Computed values

- LiNbO3-type MnSnO3: r²SCAN+U gap slope with pressure 25.2 meV/GPa, computed gap slope with log volume -4.49 eV, computed least direct gap slope with log volume -4.55 eV, log moment slope with log volume 0.08, hydrostatic bulk modulus 178 GPa; vs expt.: MnSnO3 (perovskite structure, Pnma): bulk modulus 196 GPa (powder, isothermal, zero-pressure value from 7-20 GPa data, derivative assumed 4, static compression)
- La6Bi2SbSe3 in C2/m, monoclinic: r²SCAN+rVV10 elastic constant (C46) -10.9 GPa
- Pd2PtSn8 in P-1, triclinic: DFT (r2SCAN) resistivity times mean free path along worst axis 24.9 ×10⁻¹⁶ Ω m²
- CrFeRh2 in I-4m2, tetragonal: DFT (r2SCAN) states at the Fermi level 0.87 per eV per atom
- Ni4Rh in I4/mmm, tetragonal: DFT (r2SCAN) shear modulus 110 GPa, Young's modulus 285 GPa, Poisson ratio 0.29, density 9.90 g/cm³, hydrostatic bulk modulus 224 GPa, universal anisotropy index 0.65
- Sc3CuC2 in P63/mmc, hexagonal: DFT (r2SCAN) colour CIELAB (L*) 83, colour CIELAB (a*) -2, colour CIELAB (b*) 6, colour CIELAB (C*) 6
- ZrAuB in Cmcm, orthorhombic: DFT (r2SCAN) wavelength (dip in reflectance) 490 nm, reflectance (dip in reflectance) 43 %
- Ba2FeSbS5 in Pnma, orthorhombic, 121Sb Mössbauer spectroscopy: r²SCAN+rVV10 isomer shift against InSb (Sb) -5.47 mm/s, quadrupole coupling (Sb) 9.42 mm/s, field gradient Vzz (Sb) -21.5 ×10²¹ V/m²